DFT (PBEsol) predicts that SnAgZr₄C₂ (#187) (remark: without LO-TO splitting) has a highest phonon wavenumber at q = 0 (without LO–TO splitting) of 569 1/cm. r2SCAN meta-GGA predicts that Ga4P3Bi (P-43m) (remark: without LO-TO splitting) has a highest phonon wavenumber at q = 0 (without LO–TO splitting) of 331 1/cm. PET-MAD-S 1.6 (machine-learned potential) gives PdTiGeSi (#31) (remark: without LO-TO splitting) a highest phonon wavenumber at q = 0 (without LO–TO splitting) of 363 1/cm. r2SCAN meta-GGA predicts that GaMg₂Si (#38) (-0.75% uniaxial strain along [100]) (remark: without LO-TO splitting) has a highest phonon wavenumber at q = 0 (without LO–TO splitting) of 348 1/cm. DFT (PBEsol) predicts that In3GaAs4 (Pmm2) (remark: without LO-TO splitting) has a highest phonon wavenumber at q = 0 (without LO–TO splitting) of 241 1/cm. r2SCAN+rVV10 gives AuAs (#129) (remark: without LO-TO splitting) a highest phonon wavenumber at q = 0 (without LO–TO splitting) of 164 1/cm. MACE-MPA-0+D3(BJ) (machine-learned potential) predicts that Ga4SeS3 (Cm) (remark: without LO-TO splitting) has a highest phonon wavenumber at q = 0 (without LO–TO splitting) of 341 1/cm. DFT (PBEsol) gives V₂WC₂ (#166) (remark: without LO-TO splitting) a highest phonon wavenumber at q = 0 (without LO–TO splitting) of 653 1/cm. DFT (PBEsol) gives Fe₃SnGe₂ (#191) (-0.5% uniaxial strain along [11-20]) (remark: without LO-TO splitting) a highest phonon wavenumber at q = 0 (without LO–TO splitting) of 314 1/cm. SevenNet-0 (machine-learned potential) predicts that Nb2Cu (Fmmm) (remark: without LO-TO splitting) has a highest phonon wavenumber at q = 0 (without LO–TO splitting) of 190 1/cm. r2SCAN meta-GGA predicts that Hg₂CdMgTe₄ (#111) (remark: without LO-TO splitting) has a highest phonon wavenumber at q = 0 (without LO–TO splitting) of 244 1/cm. DFT (PBEsol) predicts that WV₂B₆ (#166) (remark: without LO-TO splitting) has a highest phonon wavenumber at q = 0 (without LO–TO splitting) of 929 1/cm.